First-principles data

With r2SCAN meta-GGA, we obtain for Y4InSnN (space group Cmcm) an optical reflectivity R at 450 nm of 38 %, an optical reflectivity R at 550 nm of 40 %, an optical reflectivity R at 633 nm of 50 % and an optical reflectivity R at 650 nm of 51 %. Calculations on hR24-WB$_{3}$ with r2SCAN meta-GGA yield an optical reflectivity R at 450 nm of 44 %, an optical reflectivity R at 550 nm of 41 %, an optical reflectivity R at 633 nm of 41 % and an optical reflectivity R at 650 nm of 40 %. With r2SCAN meta-GGA, we obtain for the Ti-Nb-Mo-Mn compound TiNbMoMn (space group F$\bar{4}$3m) an optical reflectivity R at 450 nm of 52 %, an optical reflectivity R at 550 nm of 61 %, an optical reflectivity R at 633 nm of 64 % and an optical reflectivity R at 650 nm of 65 %. Calculations on the Mo-Ir compound MoIr$_{3}$ (space group Pmmn) with r2SCAN meta-GGA yield an optical reflectivity R at 450 nm of 65 %, an optical reflectivity R at 550 nm of 63 %, an optical reflectivity R at 633 nm of 62 % and an optical reflectivity R at 650 nm of 63 %. Calculations on La2PdCuGe4 (space group Amm2) with r2SCAN meta-GGA yield an optical reflectivity R at 450 nm of 46 %, an optical reflectivity R at 550 nm of 52 %, an optical reflectivity R at 633 nm of 54 % and an optical reflectivity R at 650 nm of 54 %. With r2SCAN meta-GGA, we obtain for the Ca-Y-Ni-Zn compound Ca$_{2}$YNi$_{6}$Zn$_{9}$ (space group P6/mmm) an optical reflectivity R at 450 nm of 51 %, an optical reflectivity R at 550 nm of 55 %, an optical reflectivity R at 633 nm of 59 % and an optical reflectivity R at 650 nm of 60 %. With r2SCAN meta-GGA, we obtain for the Mg-Sn compound Mg$_{8}$Sn (space group I4/mmm) an optical reflectivity R at 450 nm of 86 %, an optical reflectivity R at 550 nm of 85 %, an optical reflectivity R at 633 nm of 84 % and an optical reflectivity R at 650 nm of 85 %. Calculations on Pd2IrTe6 (space group P-31m) with r2SCAN+rVV10 yield an optical reflectivity R at 450 nm of 61 %, an optical reflectivity R at 550 nm of 58 %, an optical reflectivity R at 633 nm of 60 % and an optical reflectivity R at 650 nm of 60 %.